Q: What does Boltzmann equation in r2SCAN give for orthorhombic Cr₃BO₆ in Pnma, No. 62 (remark: without scattering by spins)?
A: The κL,max/κL,min at 300 K (r2SCAN, BTE) is 1.10, the r2SCAN phonon thermal conductivity κph in the direction of poorest heat conduction at 300 K is 32.67 W/mK and the average lattice thermal conductivity at 300 K from the Boltzmann transport equation with r2SCAN is 34.03 W/mK.

Q: What does Boltzmann equation in r2SCAN give for monoclinic BaMgCoN₂ in C2/m, No. 12 (remark: without scattering by spins)?
A: The κL,max/κL,min at 300 K (r2SCAN, BTE) is 1.70, the smallest principal value of the lattice thermal conductivity tensor at 300 K from the Boltzmann transport equation with r²SCAN is 3.40 W/mK and the average lattice thermal conductivity at 300 K from the Boltzmann transport equation with r2SCAN is 4.62 W/mK.

Q: What does Boltzmann equation in r2SCAN give for B-type Gd₂O₃ (remark: without scattering by spins)?
A: The κL,max/κL,min at 300 K (r2SCAN, BTE) is 1.28, the smallest principal value of the lattice thermal conductivity tensor at 300 K from the Boltzmann transport equation with r²SCAN is 2.66 W/mK, the average lattice thermal conductivity at 300 K from the Boltzmann transport equation with r2SCAN is 3.04 W/mK and the r²SCAN κl,avg at T = 300 K and grain size d = 20 nm is 1.73 W/mK.
Experiment gives Gd2O3 (Ia-3) a thermal conductivity of 0.1 W/(cm K), or 10 W/(m K).

Task: estimate the Boltzmann equation in r2SCAN result for tetragonal AgIn₃As₂Te₂ in P4̄m2, No. 115 (remark: without scattering by electrons).
Answer: κL,max/κL,min at 300 K (r2SCAN, BTE) 1.85, smallest principal value of the lattice thermal conductivity tensor at 300 K from the Boltzmann transport equation with r²SCAN 1.69 W/mK and average lattice thermal conductivity at 300 K from the Boltzmann transport equation with r2SCAN 2.65 W/mK